Simulation summary

## ZrSi (P63/mmc), +0.8% biaxial strain in the (0001) plane
DFT-r2SCAN results
remark: doubtful: the k-mesh, or the interpolation on it, may be too coarse
density of states N(E) averaged over approximately EF ± 0.2 eV: 0.285 states/eV per atom
mean Fermi speed: 5.037 10⁵ m/s

## cubic MnCoAlSi (F-43m)
DFT-PBE results
remark: doubtful
density of states N(E) averaged over approximately EF ± 0.2 eV: 0.741 states/eV per atom

## hexagonal Ni2Cu3Al3 (P-6m2)
DFT-PBE results
density of states N(E) averaged over approximately EF ± 0.2 eV: 0.487 states/eV per atom

## tetragonal HfTiC2 (P4/mmm)
DFT-PBEsol results
density of states N(E) averaged over approximately EF ± 0.2 eV: 0.152 states/eV per atom
mean Fermi speed: 5.282 10⁵ m/s

## tetragonal RuCoSi2 (P4/mmm), pressurized to 3 GPa
PW91 results
density of states N(E) averaged over approximately EF ± 0.2 eV: 0.480 states/eV per atom

## Pd3Ga2Sn2 (Cm), on the lattice of Ni3Ga2Sn2
DFT-PBE results
density of states N(E) averaged over approximately EF ± 0.2 eV: 0.376 states/eV per atom

## orthorhombic BiTaSe4 (Cmmm)
DFT-PBE results
density of states N(E) averaged over approximately EF ± 0.2 eV: 0.220 states/eV per atom

## tetragonal Co2GaAl (P4/mmm), biaxial ε∥ = +2%, (110) plane
AM05 results
density of states N(E) averaged over approximately EF ± 0.2 eV: 0.540 states/eV per atom
mean Fermi speed: 2.603 10⁵ m/s
total energy per atom referenced to zero strain: 10.94 meV/atom
mean in-plane stress σ∥ (positive = tensile): 7.240 GPa